Computed values

When a F dopant on a Se site (FSe) in monoclinic BaSe$_2$ (space group C2/c, monoclinic) is calculated with DD-RSH-CAM, the transition level above valence band (+1/0) is 0.65 eV, the transition level below conduction band (+1/0) is 1.35 eV, the transition level above valence band (0/-1) is 0.89 eV and the transition level below conduction band (0/-1) is 1.11 eV.
We ran r²SCAN with HSE06 band edges on a F dopant on an O site (FO) in cubic antiperovskite Na$_3$OCl (remark: further charges may be stable) and found that its transition level above valence band (+1/0) is 3.56 eV and its transition level below conduction band (+1/0) is 0.02 eV.
When an As dopant on a Ge site (AsGe) in orthorhombic ordered Sr$_{0.5}$Ca$_{1.5}$Ge (space group Pmc2$_1$, orthorhombic) (2b position, fractional coordinates 0.5, 0.15, 0.28) is calculated with r²SCAN with HSE06 band edges, the transition level above valence band (+1/0) is 0.81 eV and the transition level below conduction band (+1/0) is 0.01 eV.
We ran HSE06 on an Al dopant on a Ti site complexed with a Mg dopant on a Ti site (AlTi–MgTi) in rutile (TiO$_2$) (remark: sensitive to the host's soft mode) and found that its transition level above valence band (0/-3) is 0.57 eV and its transition level below conduction band (0/-3) is 2.81 eV.
When the H interstitial (H$_\text{i}$) in monoclinic K$_2$ThSeS$_2$ (space group C2/m, monoclinic) is calculated with HSE06, the transition level above valence band (+1/-1) is 2.22 eV and the transition level below conduction band (+1/-1) is 1.45 eV.
We ran HSE06 on F on O's site in ScVO4 (space group Cmcm) (site 8f at 0 0.24 0.04) and found that its transition level above valence band (+1/0) is 2.97 eV, its transition level below conduction band (+1/0) is 1.66 eV, its transition level above valence band (0/-1) is 4.44 eV and its transition level below conduction band (0/-1) is 0.19 eV.
We ran r2SCAN on a Si dopant on an Y site complexed with a Zr dopant on an Y site (SiY–ZrY) in cubic Y$_2$O$_3$ (space group Ia$\bar{3}$, cubic) and found that its transition level above valence band (+3/+2) is -0.15 eV, its transition level above valence band (+2/0) is 3.61 eV, its transition level above valence band (0/-1) is 4.30 eV and its transition level above valence band (-1/-2) is 4.72 eV.
When a Si dopant on an As site (SiAs) in trigonal SrAs$_2$O$_6$ (space group P$\bar{3}$1m, trigonal) is calculated with HSE06, the transition level above valence band (0/-1) is 1.24 eV and the transition level below conduction band (0/-1) is 4.35 eV.